With DFT-PBEsol, we obtain for Cd5ZnS6 (#146) (cell parameters taken from Cd5ZnSe6) an average nearest-neighbor distance ⟨d_NN⟩ of 2.546 Å and an average distance from the S site to its 4 nearest neighbors of 2.605 Å.
Calculations on CoNi4Si10 (#166) (ε_[0001] = -1.5%, uniaxial) with DFT (LDA) yield a DOS within ~0.4 eV of E_F of 0.219 states/eV per atom, an elastic strain energy of 2.311 meV atom⁻¹ and a uniaxial stress (tension positive) of -4.099 GPa.
With optB86b-vdW, we obtain for W2Co (#69) (cell parameters taken from Fe2Co) a DOS within ~0.2 eV of E_F of 0.733 states/eV per atom and an average Fermi velocity of 4.789 10⁵ m/s.
With HSE03, we obtain for Al2B3N3P2 (Cm) a calculated minimum vertical band gap of 2.193 eV.
Calculations on ZrSn4S8Se2 (#156) with DFT (LDA) yield a reciprocal of the direction-averaged inverse hole effective mass of 0.637 m₀.
With DFT-r2SCAN, we obtain for CaMnInF7 (C2/c) a largest single-site spin moment (m_max) of 4.610 Bohr magnetons.
With DFT (LDA), we obtain for ordered SnS0.25Se0.75 (#6) a CBM effective mass of 0.21 m₀.
With DFT-PBEsol, we obtain for Cd2SnO4 (Pbam) a formation energy from the elements of -1.41 eV atom⁻¹.
Calculations on In6AlP5As2 (R3m) with rVV10 yield a mean atomic volume of 26.8 Å^3/atom.
With PET-OMat-S (machine-learned potential), we obtain for ZrGe3O8 (#21) ((100)-plane biaxial strain: -3%, cell clamped out of plane) an elastic strain energy of 25.22 meV atom⁻¹ and an average in-plane stress (σ_xx + σ_yy)/2 (tensile > 0) of -12.10 GPa.
Calculations on TiGe3O8 (#12) (cell parameters taken from TiSi3O8) with DFT-PBE (remark: without LO-TO splitting) yield an ω_max(Γ) of 936 1/cm.
Calculations on LaPdGa2 (#65) (under 9 GPa) with DFT-r2SCAN yield a DOS within ~0.2 eV of E_F of 0.547 states/eV per atom.